Calculated properties

- YCu2Bi2Te2O4 (I4/mmm): SOGGA density of states N(E) averaged over approximately EF ± 0.4 eV 0.161 states/eV per atom
- Al2PdCaGe (Fmm2, orthorhombic): rMS-RPBEl density of states N(E) averaged over approximately EF ± 0.4 eV 0.261 states/eV per atom
- ordered Sn0.5Ge0.5 (Cm, monoclinic), neutral H at an interstitial site, 36-atom supercell: r2SCAN density of states N(E) averaged over approximately EF ± 0.4 eV 0.143 states/eV per atom
- Ti2Ru3Ga (P-3m1), In substituting for Ga, 1 in 6: LDA density of states N(E) averaged over approximately EF ± 0.4 eV 0.588 states/eV per atom